Simulation summary

r2SCAN with semicore states gives a Zn atom (bonded to 4 O at 1.92 to 2.02 Å) in amorphous indium gallium zinc oxide with an atomic ratio of In:Ga:Zn = 1:3:2 (undefected host, quenched structure no. 3) (remark: such values missed their lab check; a learned potential made the glass; the sign means little, as η is near 1) a ⁶⁷Zn C_Q of -14.6 MHz.

HSE06 gives an interstitial Ir atom in alpha-quartz silicon(IV) oxide (space group P3221, #154) (N↑ − N↓ equivalent to 1 μB at q = +2 and 2 μB at q = +1, higher-lying local minimum at q = +1) a (1+/2+) charge transition level above the VBM of 2.62 eV and a (1+/2+) charge transition level below the CBM of 5.20 eV.

ωB97X-D3(BJ) gives gaseous MoCp2Cl⁺ (singlet, cation of: chlorobis(cyclopentadienyl)molybdenum) (remark: a ground state's spin is unsure) a min. Mo-C distance (centre to ligand) of 2.262 angstrom, a longest centre–ligand distance r_max(Mo–C) of 2.335 angstrom, a d(Mo–Cl) of 2.273 angstrom, a Cl–Mo–Cp bond angle of 110 deg and a cyclopentadienyl–molybdenum–cyclopentadienyl angle of 139 deg.

r2SCAN+rVV10 gives H2O adsorbed on AlN(10-10), with one F on each top Al and one H on each top N (non-dissociative adsorption, θ = 1.08 nm⁻²) (remark: not checked against measurements) an E_slab+ads − E_slab − E_ads,free of -0.69 eV.